Calculated properties

2H-Se₂W, Cl_Se-Mo_W, 2H polytype, at the measured lattice, charge +1, Cs symmetry / hybrid DFT (HSE06) / mean distance from Cl to 2 W neighbours (for the defect's Cl) 2.447 Å